Computed values

SiSn (P3m1) by r²SCAN => density of electronic states g(E) within roughly 0.2 eV on either side of the Fermi level 0.122 states/eV per atom
orthorhombic La₂HgPbSi₂ (Imm2), +1.5% uniaxial strain along [100] by GGA-PBE => density of electronic states g(E) within roughly 0.2 eV on either side of the Fermi level 0.363 states/eV per atom
TaTi<sub>3</sub>Si<sub>4</sub> (Pmmm) by GGA-PBEsol => density of electronic states g(E) within roughly 0.2 eV on either side of the Fermi level 0.581 states/eV per atom
TaMoS<sub>2</sub>Se<sub>2</sub> (P3m1), +0.75% shear deformation between [1-100] and [11-20] by PBE+D3(BJ) => density of electronic states g(E) within roughly 0.2 eV on either side of the Fermi level 0.432 states/eV per atom, strain-induced change in total energy 0.239 meV/atom, shear stress component 0.518 GPa